Computed values

Crystal  Symmetry  Method  V/N [Å³/atom]
orthorhombic magnesium mercury oxide Mg$_3$HgO$_4$  Cmmm, orthorhombic  PET-OMAD-S (machine-learned potential)  10.7